When Fe<sub>3</sub>AsO<sub>7</sub> (R3m, rhombohedral) (FM spin arrangement) is calculated with HSEsol, the calculated bandgap is 2.96 eV.
We ran r2SCAN on ordered InTe<sub>0.25</sub>Se<sub>0.25</sub>S<sub>0.5</sub> (Fmm2, orthorhombic) and found that its calculated bandgap is 0.22 eV.